When CaGa (space group I41/amd, no. 141) is calculated with r²SCAN, the mean energy for a set of vacant lattice sites is 1.48 eV.
We ran r²SCAN+D4 on Pa3GeSe2 (space group Immm, no. 71) and found that its atomic volume is 23.9 Å3/atom.